Simulation summary

rev-vdW-DF2//r2SCAN+rVV10 predicts that the etch step (*Ge)2(*GeI)GeI + HF(g) → (*Ge)2GeIF + *GeHI (HF breaking the Ge-Ge dimer bond) on Ge(100)-(2×1), with one I on each dimer atom (1.28 nm² cell) (remark: r2SCAN+rVV10 missed its lab check on barriers; a lower path may exist) has an activation barrier (from the adsorbed state) of 2.06 eV, a transition-state energy (relative to the separated reactants) of 1.87 eV and a reverse barrier of 1.04 eV.

HISS predicts that N on O's site near the interface of SiO2 on Si(001) (1.3 Å into the amorphous SiO2 from interface 2, at a site bonded to 2 Si) (remark: one site in one model; includes a wider rearrangement of the stack; the same calculation in HSE06 missed its lab check) has a transition level above valence band of Si (0/-1) of 0.03 eV.

r2SCAN on HSE06 geometries gives a Te substitutional on O in monoclinic zirconia in P2_1/c, #14 (charge +1, spin 1/2, on the O site with 3 Zr at a mean 2.09 Å, about C1 symmetry, nucleus: Zr with 6 O at 2.04 to 2.31 Å and 1 Te at 2.71 Å, 2.71 Å from the atom with the most spin) (remark: this charge is never the stable one; the isotropic part lacks core polarization; in a test radical the isotropic part was over 25% off the all-electron value) an axial ⁹¹Zr hyperfine coupling b (A∥ = a + 2b) of -13.7 MHz.

optB88-vdW//rev-vdW-DF2 predicts that CH3 adsorbed on Al-terminated RuAl(100) precovered with 1.9 dmbd per nm² (1.61 nm² cell, dmbd: 2,3-dimethylbutadiene) (remark: the same calculation in rev-vdW-DF2 missed its lab check on clean surfaces) has an adsorption energy (negative if bound) of -2.38 eV.

DFT-r2SCAN gives an O atom (bonded to 2 In and 2 Zn; 2.96 Å from the defect) at interstitial H (charge +1; as a hydroxyl; nearest metals Zn at 2.2 Å, Zn at 2.3 Å, Zn at 2.4 Å, Zn at 2.5 Å and Zn at 2.6 Å) in amorphous In-Zn mixed oxide with a molar In-to-Zn ratio of 1:5 (remark: not checked against measurements; a learned potential made the glass; without the cell's charged background, about 0.2 eV higher per unit of positive charge; with the core hole its sign may differ) an initial-state O 1s binding-energy shift (relative to its element's mean in the defect-free film) of 0.39 eV and an initial-state O 1s binding-energy shift (relative to the same atom without the defect) of 0.10 eV.

DFT-r2SCAN gives a Zn atom (neighbours O at 1.95, 2.00, 2.00 and 2.13 Å; H at 1.86 Å; nearest metal Zn at 2.95 Å; 1.86 Å from the defect) at interstitial H (charge -1; as H on metal; nearest metals Zn at 1.9 Å, In at 1.9 Å, Zn at 2.2 Å, Zn at 2.5 Å and Zn at 3.2 Å) in amorphous In-Ga-Zn oxide (In:Ga:Zn = 1:1:4) (remark: not checked against measurements; a learned potential made the glass; usually not the lowest form at this charge; includes a lasting rearrangement of the glass; without the cell's charged background, about 0.2 eV higher per unit of positive charge; with the core hole its sign may differ) an initial-state Zn 1s binding-energy shift (relative to its element's mean in the defect-free film) of -0.02 eV and an initial-state Zn 1s binding-energy shift (relative to the same atom without the defect) of 0.09 eV.

r2SCAN+rVV10 gives Li/Si co-substituted wurtzite AlN with cation-site fractions of 8.33% Li and 16.7% Si (stress-free, single Al36Si8Li4N48 special quasirandom structure, collective polarization reversal through the hexagonal-BN-like intermediate) a mean travel of the anions relative to the cations of 1.184 Å and an effective charge of an anion over its travel of -2.99 e.

HSE06 on r2SCAN geometries gives a Zn atom (bonded to 4 O; 3.33 Å from the defect) at an O vacancy holding one H (charge -1; as H on metal; the missing O was bonded to 2 Ga and 1 Zn; nearest metals Ga at 1.4 Å, Ga at 1.6 Å, Zn at 1.7 Å, Zn at 3.2 Å and Zn at 3.3 Å) in amorphous Ga-Zn oxide (Ga:Zn = 1:5) (remark: such values missed their lab check; a learned potential made the glass; it may ionize in a larger cell; metals trap two of the electrons, and in HSE06 such forms are almost never as stable as charge +1; the sign means little, as η is near 1) a quadrupole coupling C_Q of ⁶⁷Zn of 14.8 MHz.